DFT results

cubic Y2O3 (space group Ia-3), interstitial H, charge 0, spin 1/2, about C3 symmetry, nucleus: Y with 6 O at 2.27 to 2.29 Å, 4.38 Å from the atom with the most spin, mean of 3 alike
functional: PBEsol on HSE06 geometries
remark: this charge is never the stable one; the isotropic part lacks core polarization
isotropic ⁸⁹Y hyperfine coupling a: -3.95 MHz
axial ⁸⁹Y hyperfine coupling b (A∥ = a + 2b): -0.56 MHz

glassy InGaZnO4, O atom (bonded to 2 In, 1 Ga and 1 Zn; 3.27 Å from the defect) at an O vacancy (charge +2; the missing O was bonded to 3 In and 1 Ga; nearest metals In at 2.1 Å, Ga at 2.3 Å, In at 2.5 Å, In at 3.0 Å and Ga at 3.3 Å)
functional: HSE06 on r2SCAN geometries
remark: such values missed their lab check; a learned potential made the glass; includes a lasting rearrangement of the glass
quadrupole coupling C_Q of ¹⁷O: -1.39 MHz

Al (aluminum) (space group Fm-3m), Cu-N pair (Cu on Al's site and interstitial N), 108-site supercell, pair separation 4.36 Å, 1 common host neighbor, N coordinated by 4 Al
functional: PBEsol on rescaled r2SCAN geometries
remark: not checked against measurements; takes r2SCAN's k-mesh correction, which is too large for this functional; may not be converged with the k-mesh
binding energy (positive if they attract): 0.028 eV

surface of dried amorphous SiO2, with exposed Si atoms under strain and 1.4 free OH per square nanometre, surface O atom (bonded to Si, and to Al of the adsorbate; 0.9 Å below the adsorbate-free surface's top heavy atom) beside reacted AlEt3 (split into C4H10Al (on O) and C2H5 (on Si)), adsorbate coverage of 0.69 per nm²
functional: PBEsol ΔSCF on r2SCAN+rVV10 geometries
remark: its lab check passed, but had no case like this; one small patch, and a learned potential made the glass; the surface is metastable, as it has a lower form; other products may be lower
core-level O 1s binding energy (from the vacuum level of the adsorbate-free surface, calibrated to one measured line): 536.92 eV
core-level O 1s binding-energy shift (relative to the substrate's own line): -1.26 eV

diamond cubic silicon (space group Fd-3m), In on a lattice site, -1 charge state, 1 × 10²⁰ defects per cm³, excluding phonon scattering by free carriers
functional: PBEsol (partly with r2SCAN force constants) + T-matrix and Boltzmann transport
remark: the same calculation in r2SCAN missed its lab check on dopants that give free carriers
mean phonon-defect scattering rate from the mass change alone (1 THz): 0.38 ns⁻¹
mean phonon-defect scattering rate from the mass change alone (1.5 THz): 2.8 ns⁻¹
mean phonon-defect scattering rate from the mass change alone (2 THz): 18 ns⁻¹
mean phonon-defect scattering rate from the mass change alone (3 THz): 160 ns⁻¹
mean phonon-defect scattering rate from the mass change alone (4 THz): 53 ns⁻¹
mean phonon-defect scattering rate from the mass change alone (6 THz): 49 ns⁻¹

Pt (platinum) (space group Fm-3m), adsorbed atomic H on the (111) surface, unreconstructed stepped (332) slab, type-B close-packed step edge with a triangular microfacet, terraces 12.8 Å across, 8.3 Å of step per H atom
functional: RPBE on rescaled PBEsol geometries
remark: not checked against measurements; a single point with large forces left, so relaxing it would change the energy; the binding is too near zero to tell its sign
binding energy to the step (from its best terrace site to its best step site, positive if it gathers at steps): -0.01 eV
change in the step energy per length (on moving the H from the terrace to the step): 2 meV/Å
log10 of the ratio of its best step site's occupancy to its best terrace site's (dilute Boltzmann estimate at 25 °C): -0.2
log10 of the ratio of its best step site's occupancy to its best terrace site's (dilute Boltzmann estimate at 200 °C): -0.1
log10 of the ratio of its best step site's occupancy to its best terrace site's (dilute Boltzmann estimate at 400 °C): -0.1

β-Si3N4(0001) with 6.0 OH and 6.0 NH per nm², reaction O-H* + MoOF4 → O-MoOF3* + HF, 1.50 nm² cell
functional: r2SCAN+rVV10
remark: this method missed its lab check on barriers; from a constrained structure, not a true saddle; includes a surface proton's move; the slab has a lower form
activation barrier (from the adsorbed state): 1.16 eV

α-alumina, Al-site Mo, defects of charge +3 at 1×10²⁰ cm⁻³, no scattering by free electrons or holes, mean over crystal directions
functional: r2SCAN + T-matrix and Boltzmann transport
remark: this method missed its lab check on dopants that give free carriers; the defect's scattering is probably a little low; may not be converged in the phonon mesh
reduction of the lattice thermal conductivity at 300 K: 34 %
added thermal resistivity at 300 K: 13 m K/kW